Ba₂RhPdZn₆ (Fm3̄m, #225) was studied in DFT-r2SCAN, where its N_5d(E_F) of Ba in states/(eV·Ba atom) equals 0.67, its N_4d(E_F) of Rh in states/(eV·Rh atom) equals 0.23, its N_4d(E_F) of Pd in states/(eV·Pd atom) equals 0.10 and its N_3d(E_F) of Zn in states/(eV·Zn atom) equals 0.004.
RhPt₄In (C2/m, #12) was studied in DFT-r2SCAN, where its N_4d(E_F) of Rh in states/(eV·Rh atom) equals 1.84, its N_5d(E_F) of Pt in states/(eV·Pt atom) equals 0.99, its N_5s(E_F) of In in states/(eV·In atom) equals 0.099 and its N_5p(E_F) of In in states/(eV·In atom) equals 0.13.
Hf₂RhAu (C2/m, #12) was studied in DFT-r2SCAN, where its N_5d(E_F) of Hf in states/(eV·Hf atom) equals 0.64, its N_4d(E_F) of Rh in states/(eV·Rh atom) equals 0.21 and its N_5d(E_F) of Au in states/(eV·Au atom) equals 0.058.
Within DFT-r2SCAN, Ba₃InTc₂O₉ (P6₃/mmc, #194) is found to have a N_5d(E_F) of Ba in states/(eV·Ba atom) of 0.056, a N_5s(E_F) of In in states/(eV·In atom) of 0.001, a N_5p(E_F) of In in states/(eV·In atom) of 0.021, a N_4d(E_F) of Tc in states/(eV·Tc atom) of 1.68 and a N_2p(E_F) of O in states/(eV·O atom) of 0.28.